Simulation summary

ReSSe (Pm), constrained to the WSSe lattice; r²SCAN; near-Fermi-level density of states (DOS, window half-width ≈ 0.4 eV) 0.412 states/eV per atom
Nb<sub>3</sub>Ru<sub>5</sub>Cu<sub>4</sub> (Pmmm); LDA; near-Fermi-level density of states (DOS, window half-width ≈ 0.4 eV) 0.676 states/eV per atom
Lu<sub>2</sub>Zn<sub>3</sub>Si (Fmmm), constrained to the Sc<sub>2</sub>Zn<sub>3</sub>Si lattice; r²SCAN; near-Fermi-level density of states (DOS, window half-width ≈ 0.4 eV) 0.436 states/eV per atom
WVSTe<sub>3</sub> (P3m1), in the ferromagnetic phase; rev-vdW-DF2; near-Fermi-level density of states (DOS, window half-width ≈ 0.4 eV) 0.445 states/eV per atom; spin polarization near the Fermi level -11.49 %; maximum local spin moment 0.762 μB
MnPd<sub>9</sub>Au<sub>2</sub> (P4/mmm); LDA; near-Fermi-level density of states (DOS, window half-width ≈ 0.4 eV) 1.151 states/eV per atom; spin polarization near the Fermi level 10.52 %; maximum local spin moment 3.562 μB
phosphorus (P) (Cmme); OFR2; near-Fermi-level density of states (DOS, window half-width ≈ 0.4 eV) 0.468 states/eV per atom
Ta<sub>5</sub>Nb<sub>3</sub>N<sub>6</sub> (C2/m); r2SCAN+SOC; near-Fermi-level density of states (DOS, window half-width ≈ 0.4 eV) 0.329 states/eV per atom
V<sub>6</sub>PdSn (P3); GGA-PBEsol; near-Fermi-level density of states (DOS, window half-width ≈ 0.4 eV) 1.251 states/eV per atom
Ta<sub>3</sub>Ge (I-4), +1.5% (001) biaxial strain; r²SCAN; near-Fermi-level density of states (DOS, window half-width ≈ 0.4 eV) 0.600 states/eV per atom; strain energy per atom 9.148 meV atom⁻¹; mean in-plane stress σ<sub>∥</sub> (positive = tensile) 5.708 GPa
Au<sub>5</sub>NiAs (P4/mmm); HSE12s; near-Fermi-level density of states (DOS, window half-width ≈ 0.4 eV) 0.384 states/eV per atom
InB<sub>5</sub>N<sub>3</sub>P<sub>3</sub> (Cm); MS-B86bl; near-Fermi-level density of states (DOS, window half-width ≈ 0.4 eV) 0.075 states/eV per atom
MoZrSeTe<sub>3</sub> (P3m1); HSE; near-Fermi-level density of states (DOS, window half-width ≈ 0.4 eV) 0.184 states/eV per atom
InNiF<sub>6</sub> (R-3), AFM, alternating (0001) planes; GGA-PBEsol; near-Fermi-level density of states (DOS, window half-width ≈ 0.4 eV) 0.363 states/eV per atom; maximum local spin moment 0.789 μB; energy with respect to the ferromagnetically initialized state 40.70 meV per Ni atom
TaRuCu3Pt (R3m); PBEsol+SOC; near-Fermi-level density of states (DOS, window half-width ≈ 0.4 eV) 0.819 states/eV per atom
FeCo<sub>2</sub>Ir<sub>2</sub>ZnGa<sub>2</sub> (P4mm); r²SCAN; near-Fermi-level density of states (DOS, window half-width ≈ 0.4 eV) 0.406 states/eV per atom; spin polarization near the Fermi level -24.85 %; maximum local spin moment 3.124 μB
C28H15N5 (P-1), at 2 GPa; r2SCAN+D3(BJ) (remark: doubtful: the cell isn't fully relaxed); near-Fermi-level density of states (DOS, window half-width ≈ 0.4 eV) 0.091 states/eV per atom